Calculated properties

transition-state theory on r2SCAN+rVV10 gives iodoethane adsorbed on non-crystalline SiO₂ with 4.1 surface OH groups per square nanometer (surface cell area 1.45 nm², p = 10 Pa) (remark: not checked against measurements; one patch of a glass that a learned potential made; the slab has a lower form) a log10 of the equilibrium fractional coverage by the intact molecule, ignoring reactions (250 °C) of -5.8.
transition-state theory on optB88-vdW//r2SCAN+rVV10 gives NH3 adsorbed on a full inhibitor layer of butanethiol (bound by BuSH → C4H9* + S* + ½ H2; 2.7 per nm²) on bare W(110) (1.48 nm² cell, gas at 10 Pa) (remark: r2SCAN+rVV10 missed its lab check on layers' densities and losses; includes a rearrangement of the surface) a log10 of the equilibrium fractional coverage by the intact molecule, ignoring reactions (250 °C) of -9.8.
transition-state theory on optB88-vdW//r2SCAN+rVV10 predicts that MoCl5 adsorbed on a full inhibitor layer of 1,2,4-triazole (bound by triazole → C2H3N3*; 2.6 per nm²) on clean Mo(110) surface (surface cell area 1.54 nm², p = 10 Pa) (remark: not checked against measurements; with estimated vibrations) has a log10 of the equilibrium fractional coverage by the intact molecule, ignoring reactions (400 °C) of 0.0.
transition-state theory on optB88-vdW//r2SCAN+rVV10 gives pivalic acid adsorbed on clean Ru(0001) surface (surface cell area 1.01 nm², p = 10 Pa) (remark: not checked against measurements) a log10 of the equilibrium fractional coverage by the intact molecule, ignoring reactions (250 °C) of -2.9.
transition-state theory on rev-vdW-DF2//r2SCAN+rVV10 predicts that MoO2Cl2 adsorbed on a full inhibitor layer of acetylacetone (enol) (bound by Hacac → C5H7O2* + ½ H2; 2.7 per nm²), less one molecule per cell, on bare Co(0001) (1.47 nm² cell, gas at 10 Pa) (remark: not checked against measurements; with estimated vibrations) has a log10 of the equilibrium fractional coverage by the intact molecule, ignoring reactions (400 °C) of 0.0.
transition-state theory on r2SCAN+rVV10 gives tetrakis(dimethylamido)hafnium adsorbed on a full inhibitor layer of butylphosphonic acid (bound by BuPO3H2 + OH* → PC4H10O3* + H2O; 5.4 per nm²) on amorphous Al2O3 with 7.2 OH per nm² (1.11 nm² cell, gas at 10 Pa) (remark: not checked against measurements; one patch of a glass that a learned potential made; the reference layer relaxed to a lower form; the slab has a lower form; with estimated vibrations) a log10 of the equilibrium fractional coverage by the intact molecule, ignoring reactions (250 °C) of -9.7.
transition-state theory on rev-vdW-DF2//r2SCAN+rVV10 gives SiH3(NSi2H6) adsorbed on bare TiN(100) (1.16 nm² cell, gas at 10 Pa) (remark: not checked against measurements) a log10 of the equilibrium fractional coverage by the intact molecule, ignoring reactions (250 °C) of -2.0.
transition-state theory on rev-vdW-DF2//r2SCAN+rVV10 predicts that RuO4 adsorbed on hydroxylated m-ZrO₂(-111) with 4.5 × 10¹⁴ bridging OH/cm² (surface cell area 1.33 nm², p = 10 Pa) (remark: not checked against measurements; includes a rearrangement of the surface) has a log10 of the equilibrium fractional coverage by the intact molecule, ignoring reactions (250 °C) of -3.6.
transition-state theory on r2SCAN+rVV10 predicts that tetrakis(ethylmethylamido)hafnium adsorbed on a full inhibitor layer of trimethoxy(propyl)silane (bound by Si(nPr)(OMe)3 + H* → SiC5H13O2* + CH4O; 2.5 per nm²) on non-crystalline HfO₂ with 6.7 surface OH groups per square nanometer (surface cell area 1.19 nm², p = 10 Pa) (remark: not checked against measurements; one patch of a glass that a learned potential made; with estimated vibrations) has a log10 of the equilibrium fractional coverage by the intact molecule, ignoring reactions (250 °C) of -10.3.
transition-state theory on HSE06-D3(BJ)//r2SCAN+rVV10 gives butanal adsorbed on amorphous WO3 with 4.1 OH per nm² (a model of tungsten's native oxide) (1.46 nm² cell, gas at 10 Pa) (remark: not checked against measurements; one patch of a glass that a learned potential made) a log10 of the equilibrium fractional coverage by the intact molecule, ignoring reactions (250 °C) of -4.5.
transition-state theory on optB88-vdW//r2SCAN+rVV10 predicts that HfCl4 adsorbed on a full inhibitor layer of aniline (bound by aniline → C6H6N* + H*; 4.5 per nm²), less one molecule per cell, on bare C54-phase TiSi₂(001) (surface cell area 1.57 nm², p = 10 Pa) (remark: not checked against measurements; the slab has a lower form; with estimated vibrations) has a log10 of the equilibrium fractional coverage by the intact molecule, ignoring reactions (250 °C) of -6.7.
transition-state theory on r2SCAN+rVV10 gives HfCl4 adsorbed on Si(100)-(2×1):Cl with one Cl per dimer atom (surface cell area 1.18 nm², p = 10 Pa) (remark: not checked against measurements) a log10 of the equilibrium fractional coverage by the intact molecule, ignoring reactions (250 °C) of -9.8.